First-principles data

Mo3S4 (space group P-1) by DFT (r2SCAN) => density 6.08 g/cm3, E_coh per atom 4.85 eV per atom, Fermi-level density of states 0.30 per eV per atom [measured: Mo3S4 (R-3): density 5.2 g/cm³ (X-ray density from lattice parameters)]